First-principles data

compound & symmetry & system & theory & γ_surf [J/m^2] \\
\hline
ZnCN2 & I-42d & (1 1 0)-oriented surface, t_film = 15.5 Å & PET-OMAD-S+D3(BJ) (machine-learned potential) & 0.50 \\